Simulation summary

DFT (r2SCAN) gives an O atom (neighbours Ga at 1.84 Å (which has 4 O), Zn at 2.00 Å (4 O), In at 2.09 Å (4 O); 2.84 Å from the defect) at an O vacancy (charge +1; the missing O was bonded to 2 In and 1 Ga; nearest metals In at 1.7 Å, Ga at 1.9 Å, In at 2.3 Å, Ga at 3.7 Å and Ga at 3.7 Å) in am-InGaZnO4 (remark: not checked against measurements; a learned potential made the glass; this form is never the stable one in HSE06) a one-third of the trace of the ¹⁷O hyperfine tensor of -18.2 MHz, a smallest-magnitude principal component of the oxygen-17 hyperfine interaction of -9.4 MHz, a ¹⁷O hyperfine principal value (intermediate in magnitude) of -9.7 MHz and a principal ¹⁷O hyperfine coupling constant of largest magnitude of -35.4 MHz. DFT (r2SCAN) gives an O atom (neighbours Zn at 1.93 Å (which has 5 O), Zn at 1.99 Å (4 O), Zn at 2.02 Å (4 O), In at 2.22 Å (4 O); 2.91 Å from the defect) at an O vacancy holding one H (charge 0; as H on metal; the missing O was bonded to 1 In, 2 Ga and 1 Zn; nearest metals Ga at 1.7 Å, In at 1.8 Å, Ga at 2.1 Å, Zn at 2.6 Å and Zn at 3.6 Å) in non-crystalline In–Ga–Zn oxide with [In]:[Ga]:[Zn] = 1:2:1 (remark: not checked against measurements; a learned potential made the glass; this form is never the stable one in HSE06) a one-third of the trace of the ¹⁷O hyperfine tensor of -38.7 MHz, a smallest-magnitude principal component of the oxygen-17 hyperfine interaction of -29.3 MHz, a ¹⁷O hyperfine principal value (intermediate in magnitude) of -29.3 MHz and a principal ¹⁷O hyperfine coupling constant of largest magnitude of -57.6 MHz. HSE06 on r²SCAN geometries gives an O atom (neighbours Ga at 1.85 Å (which has 3 O), Zn at 1.88 Å (3 O), Zn at 1.92 Å (4 O); 3.3 Å from the defect) at an O vacancy (charge +1; the missing O was bonded to 3 Ga; nearest metals Ga at 1.9 Å, Ga at 2.3 Å, Zn at 2.8 Å, Ga at 3.0 Å and Zn at 3.4 Å) in amorphous Ga-Zn oxide (Ga:Zn = 1:1) (remark: not checked against measurements; a learned potential made the glass; this form is never the stable one in HSE06) a one-third of the trace of the ¹⁷O hyperfine tensor of -60.1 MHz, a smallest-magnitude principal component of the oxygen-17 hyperfine interaction of -49.6 MHz, a ¹⁷O hyperfine principal value (intermediate in magnitude) of -50.0 MHz and a principal ¹⁷O hyperfine coupling constant of largest magnitude of -80.5 MHz.